| Crystal | Symmetry | Case | Theory | Work function Φ [eV] |
|---|---|---|---|---|
| ScCo6Ge6 | P-62m | (10-10) surface, ending in ScCo2Ge2 over 2 Ge | r2SCAN meta-GGA | 4.16 |
| Sc2FeRh5B2 | P4/mbm | (210) surface, ending in Sc over 2 Rh (out of FeRh3) and Sc | r2SCAN meta-GGA | 4.23 |
| LaMgZn2 | Fm-3m | (111) surface, ending in half a plane of Zn over Mg | r2SCAN meta-GGA | 3.42 |
| Sr2Ca3Ag2 (001) surface | C2/m, no. 12 | Ca-terminated, with Ag beneath | r2SCAN meta-GGA | 2.72 |